Calculated properties

triclinic HfPd7Au4 (#2) was studied in r2SCAN, where its nearest neighbours (Hf–Pd) equals 2.74 Å, its nearest neighbours (Pd–Pd) equals 2.77 Å and its nearest neighbours (Pd–Au) equals 2.79 Å.